{"formula": "In4Al2AsSb5", "sg": "C2", "xc": "PBEsol", "formation energy [eV per atom]": -0.1}
{"formula": "TiNb3C2As2", "sg": "P3m1, No. 156", "case": "(11-20)-oriented surface, 8.2 Å thick layer", "xc": "r2SCAN+rVV10", "mean density of states in a window of roughly ±0.2 eV centred on EF [states/eV per atom]": 0.518}
{"formula": "RuCo2NiAl4", "sg": "P4/mmm, No. 123", "case": "point defect V_{Al}[0], 32-atom simulation cell, with respect to the elemental phases", "xc": "PET-OMat-S (machine-learned potential)", "energy of formation [eV]": 3.4}
{"formula": "Nb4Mo", "case": "film with its surfaces parallel to the (110) planes, ≈10-Å-thick layer, film plane {310} in the underlying cubic frame, outermost Nb exchanged for Ta", "xc": "HSEsol", "theoretical band gap Eg [eV]": 0.0}
{"formula": "Y2CoAg", "sg": "P4/mmm, No. 123", "case": "point defect Al_{Co}, substitution level 1/8", "xc": "r2SCAN", "mean density of states in a window of roughly ±0.4 eV centred on EF [states/eV per atom]": 0.579, "spin polarization near the Fermi level [%]": 6.54, "largest atomic spin magnetic moment [μB]": 1.468}
{"formula": "SrGaAlS4", "sg": "P4/nbm, No. 125", "case": "(100)-oriented surface, 11.0 Å thick layer", "xc": "TM", "VBM depth below vacuum [eV]": 6.4}
{"formula": "CsLiCd3O4", "sg": "Cm, No. 8", "xc": "PBEsol+D3(BJ)", "theoretical band gap Eg [eV]": 1.0}
{"formula": "LaCN2F", "sg": "P21/m", "case": "(110) surface, 12.6 Å film", "xc": "HSE06", "theoretical band gap Eg [eV]": 4.2}
{"formula": "TiCo", "sg": "Pnma, No. 62", "case": "(100)-oriented surface, 13.0 Å thick layer", "xc": "r2SCAN", "surface energy γ [J m⁻²]": 2.5}
{"formula": "Ba2NiTe4O10Cl2", "sg": "P-1, No. 2", "case": "point defect As_{O} (site 5 of 5), substitution level 1/20", "xc": "PBEsol+DMFT", "largest long-lived d-shell local moment in the paramagnetic state [μB]": 1.874, "largest instantaneous d-shell moment m_inst [μB]": 1.910}
{"formula": "Ba2CaS3", "sg": "Immm, No. 71", "case": "(100)-oriented surface, 8.6 Å thick layer", "xc": "HSE06", "theoretical band gap Eg [eV]": 3.1}
{"formula": "LiCl2", "sg": "P-1, No. 2", "case": "(100)-oriented surface, 17.5 Å thick layer", "xc": "WC", "EA [eV]": 4.3}
{"formula": "Ta4W2Mo3", "sg": "P-3m1, No. 164", "case": "(10-10)-oriented surface, 7.8 Å thick layer", "xc": "r2SCAN", "mean density of states in a window of roughly ±0.2 eV centred on EF [states/eV per atom]": 0.867}
{"formula": "2H-NbS2", "sg": "P63/mmc, No. 194", "case": "point defect Mn_{Nb}, substitution level 1/8", "xc": "r2SCAN", "largest atomic spin magnetic moment [μB]": 2.619}
{"formula": "YFe2O6", "sg": "P-31m", "xc": "r2SCAN", "density [g/cm^3]": 4.965, "mean nearest-neighbour distance [angstrom]": 1.896, "lattice parameter along the a axis [angstrom]": 4.853, "lattice constant c [angstrom]": 4.864, "average nearest-neighbor distance around Fe (CN = 6) [angstrom]": 1.848}
{"formula": "Ni2Ge", "sg": "P63/mmc, No. 194", "xc": "HSE06", "remark": "doubtful: the cells may be in different spin or electronic states, so their differences needn't come from the stated change", "mean density of states in a window of roughly ±0.4 eV centred on EF [states/eV per atom]": 0.387}
{"formula": "RbCuFCl2", "sg": "I4/mcm, No. 140", "case": "(100)-oriented surface, 14.6 Å thick layer", "xc": "r2SCAN+D4", "electron work function [eV]": 6.3}
{"formula": "B2 TiRu", "sg": "Pm-3m", "case": "Hf substituting for Ru, 1 in 16", "xc": "vdW-DF3-opt1", "remark": "doubtful: it includes the strain energy of another functional's geometry", "substitutional energy [eV]": 2.6}
{"formula": "Cs2KRhF6", "sg": "Fm-3m, No. 225", "xc": "r2SCAN", "formation energy [eV per atom]": -2.7}
{"formula": "Ag2H2F5", "sg": "Immm, No. 71", "case": "(100)-oriented surface, 3.5 Å thick layer", "xc": "r2SCAN", "mean density of states in a window of roughly ±0.2 eV centred on EF [states/eV per atom]": 0.391}
{"formula": "RhCo8", "sg": "I4/mmm, No. 139", "case": "(100)-oriented surface, 14.9 Å thick layer", "xc": "HSE06", "remark": "doubtful", "electron work function [eV]": 4.4}
{"formula": "Rb2LiAsO4", "sg": "Cmc21, No. 36", "case": "point defect F_{O} (site 3 of 3), substitution level 1/24", "xc": "r2SCAN", "remark": "doubtful: the cell isn't fully relaxed", "substitutional energy [eV]": 0.1}
{"formula": "BaCoO3", "sg": "Cmcm", "case": "(100) surface, 8.5 Å film", "xc": "r2SCAN+rVV10", "electron work function [eV]": 4.8}
{"formula": "Mn3Rh2Se8", "sg": "C2/m, No. 12", "xc": "HISS", "remark": "not the ground state", "average volume per atom [Å3/atom]": 22}